{"compound": "U3Si", "space_group": "I4/mcm", "method": "DFT (PBEsol)", "density of states within about 0.4 eV of the Fermi energy [states/eV per atom]": 2.156}
{"compound": "NbPt3", "space_group": "P21/m", "system": "cadmium replacing niobium (site 2 of 2), 1/8 substitution", "method": "HSE06 hybrid DFT", "substitution energy E_sub [eV]": 2.12}
{"compound": "BAs", "system": "(110) film, about 12 Å thick, with N for the outermost As", "method": "DFT (PBEsol)", "calculated energy gap [eV]": 0.00}
{"compound": "manganese selenide (MnSe)", "space_group": "R-3m", "system": "sulfur replacing selenium (site 1 of 2), 1/12 substitution", "method": "r2SCAN meta-GGA", "remark": "not the ground state", "density of states within about 0.4 eV of the Fermi energy [states/eV per atom]": 0.435, "spin polarization near the Fermi level [%]": 15.38, "net spin magnetic moment per cell [μ_B]": 56.32, "max. atomic spin moment m_s [μ_B]": 4.299}
{"compound": "Co3AgCu2", "space_group": "P3m1", "system": "(11-20) surface, 3.8 Å film", "method": "optB88-vdW", "density of states within about 0.2 eV of the Fermi energy [states/eV per atom]": 0.937, "max. atomic spin moment m_s [μ_B]": 1.901}
{"compound": "RhPtGe2(010) surface", "space_group": "Pmn21", "system": "slab thickness = 5.5 Å", "method": "HSE03", "vacuum work function [eV]": 4.76}
{"compound": "BaTiV2O8", "space_group": "C2/m", "method": "DFT-LDA", "remark": "doubtful: it includes the strain energy of another functional's geometry", "ΔH_f [eV atom⁻¹]": -3.07}
{"compound": "Sr2LaAg6", "system": "thin film exposing the (10-10) face, ~14 Å thick ({11-20} of the parent hexagonal lattice), outermost Ag replaced by Cu", "method": "HSE06 hybrid DFT", "remark": "doubtful", "density of states within about 0.2 eV of the Fermi energy [states/eV per atom]": 0.388}
{"compound": "Al2SiTe(110) surface", "space_group": "I-42d", "system": "slab thickness = 14.7 Å", "method": "HSE06 hybrid DFT", "γ_surf [J/m2]": 0.71}
{"compound": "SrCu", "space_group": "P63/mmc", "system": "zinc replacing copper (site 2 of 2), 1/16 substitution", "method": "r2SCAN meta-GGA", "substitution energy E_sub [eV]": -0.25}
{"compound": "Cd2BiAsO6", "space_group": "Cmc21", "system": "neutral Li interstitial, 40-atom cell", "method": "r2SCAN meta-GGA", "maximum host-atom displacement [angstrom]": 0.637}
{"compound": "Mg4IrRhGe2", "space_group": "P-6m2", "system": "(11-20) surface, 4.3 Å film", "method": "DFT (PBEsol)", "vacuum work function [eV]": 3.87}
{"compound": "IrRhCoNi(11-20) surface", "space_group": "R3m", "system": "slab thickness = 5.3 Å", "method": "HSE06 hybrid DFT", "remark": "doubtful: it includes the strain energy of another functional's geometry", "γ_surf [J/m2]": 2.16}
{"compound": "NaAg3ZrS4", "space_group": "P-43m", "method": "DFT (PBEsol)", "ΔH_f [eV atom⁻¹]": -0.77}
{"compound": "Ga2Al2P3As", "space_group": "Cmm2", "method": "HSE06 hybrid DFT", "elastic Debye temperature θ_D [K]": 457.4}
{"compound": "CrPd2Au6(010) surface", "space_group": "C2/m", "system": "slab thickness = 4.0 Å", "method": "r2SCAN meta-GGA", "remark": "not the ground state", "calculated energy gap [eV]": 0.00}
{"compound": "BaAgZn2", "space_group": "R-3m", "system": "(11-20) surface, 6.7 Å film", "method": "DFT (PBEsol)", "density of states within about 0.2 eV of the Fermi energy [states/eV per atom]": 0.679}
{"compound": "TiMo2Al", "space_group": "F-43m", "system": "(110) surface, 6.6 Å film", "method": "HSE06 hybrid DFT", "density of states within about 0.2 eV of the Fermi energy [states/eV per atom]": 0.476}
{"compound": "tusionite (MnB2SnO6)", "method": "DFT (PBEsol)", "max. atomic spin moment m_s [μ_B]": 4.346}
{"compound": "paraguanajuatite (bismuth(III) selenide)", "system": "carbon replacing selenium (3-fold site), 16.7% C-doped", "method": "r²SCAN+D3(BJ)", "lattice parameter a [angstrom]": 4.006, "unit-cell edge length c [angstrom]": 28.19, "⟨d⟩ from the doped site to its 3 NNs [angstrom]": 2.435, "relative variation of the volume per atom [%]": -9.916}
{"compound": "GeSi2", "space_group": "I41/amd", "method": "r²SCAN+rVV10", "mean atomic volume [Å³/atom]": 20.8}
{"compound": "lutetium tantalate (LuTaO4)", "space_group": "C2/m", "method": "r²SCAN+rVV10", "calculated energy gap [eV]": 4.30}
{"compound": "KAgC2", "space_group": "P4/mmm", "system": "(110) surface, 9.0 Å film", "method": "r2SCAN meta-GGA", "electron affinity [eV]": 2.60}
{"compound": "Pt5InBi", "space_group": "P4/mmm", "system": "neutral vacancy on the platinum sublattice (12-fold site), 28-atom host supercell", "method": "r2SCAN meta-GGA", "mean outward displacement of first-shell atoms from the defect site [angstrom]": -0.049, "maximum host-atom displacement [angstrom]": 0.089}